Simulation summary

formula & space group & case & functional & result \\
\hline
zinc tin antimonide & I$\bar{4}$2d & Na replacing Zn (NaZn), sublattice concentration 1/8 & PBEsol & substitution energy 0.8 eV \\
Sr$_{3}$CaIrO$_{6}$ & R$\bar{3}$c & P replacing O (PO), sublattice concentration 1/24 & r²SCAN+D3(BJ) & net spin moment of the cell 3 μB; largest spin moment on one atom 0.572 μB \\